First-principles data

Crystal & Space group & System & Functional & Remark & ³³S Fermi contact hyperfine coupling [MHz] & ³³S anisotropic hf interaction constant b (A_parallel = a_iso + 2b) [MHz] \\
\hline
4H-carborundum & - & sulfur-on-carbon substitution complexed with a vanadium-on-silicon substitution, 4H polytype, charge 0, spin 3/2, on the quasi-cubic site of C and the quasi-cubic site of Si, about Cs symmetry, nucleus: S with 3 Si at 2.17 Å and 1 V at 2.30 Å, part of the defect, 2.3 Å from the atom with the most spin & HSE06 & the isotropic part lacks core polarization & -9.23 & -0.17 \\
m-hafnium dioxide & - & lanthanum-on-hafnium substitution complexed with a sulfur-on-oxygen substitution, charge 0, spin 1/2, on the O site with 3 Hf at a mean 2.08 Å, about C1 symmetry, nucleus: S with 2 O at 2.32 to 2.55 Å, 3 Hf at 2.45 to 2.74 Å and 1 La at 2.94 Å, part of the defect and with the most spin & r²SCAN on HSE06 geometries & this charge is never the stable one; the isotropic part lacks core polarization & 55.8 & 55.9 \\
α-quartz SiO2 & P3221 & S on O's site next to Zr on Si's site, charge -1, spin 1/2, about C1 symmetry, nucleus: S with 1 Si at 2.02 Å and 1 Zr at 2.47 Å, part of the defect, 2.47 Å from the atom with the most spin & r²SCAN on HSE06 geometries & the isotropic part lacks core polarization & 0.33 & 4.92 \\